Computed values

ZrTiNb2Si8 (space group No. 21) was studied in optB88-vdW (remark: doubtful: it includes the strain energy of another functional's geometry), where its alloy formation enthalpy from the F222 parent compounds TiNbSi4 and ZrNbSi4 equals 2.417 meV atom⁻¹.